First-principles data

r²SCAN run on Mn2AlSi [No. 139] finished: magnetic moment = 0.00 μ_B/atom
r2SCAN+rVV10 run on Sb3Te2S2 [C2/m] finished: magnetic moment = 0.00 μ_B/atom